Simulation summary

compound; space group; case; theory; result
MgCaPH; R-3m, rhombohedral; under biaxial strain of +1% in the (0001) plane; TPSS; electron effective mass 0.50 m_e
AlGeTaO6; P42nm, tetragonal; +2% [001] uniaxial strain; r2SCAN0; calculated smallest direct gap 4.747 eV
Al8IrCu3; Pm-3m, cubic; -; HSE06 hybrid DFT; "Poisson's ratio (Hill average) 0.286; longitudinal speed of sound in a polycrystal 5.853 km/s; transverse speed of sound in a polycrystal 3.202 km/s; elastic Debye temperature 419.5 K"
Mo2ZrSe8; P-3m1, trigonal; -; r2SCAN+D3(BJ); formation energy -0.38 eV/atom
Al3GaPd4La2; P-4m2, tetragonal; -3.6% [001] uniaxial strain; r2SCAN meta-GGA; "lattice constant a 4.520 Å; lattice constant c 9.589 Å; density 7.241 g/cm³; mean distance to the nearest neighbour 2.653 Å; shortest distance from Pd to its first shell of neighbours 2.452 Å; longest distance from Pd to its first shell of neighbours 2.560 Å"
delafossite InCuO2; -; under +1.12% shear between [0001] and [11-20]; DFT (PBEsol); electron effective mass 0.50 m_e
LaMg5; P4/mmm, tetragonal; -; r2SCAN meta-GGA; "density 2.863 g/cm³; mean distance to the nearest neighbour 3.141 Å; lattice constant a 3.564 Å; lattice constant c 11.89 Å; mean distance from the La site to its 14 nearest neighbours 3.602 Å"
Ti3MoRu3Co; P4mm; -; BLYP; calculated band gap 0.00 eV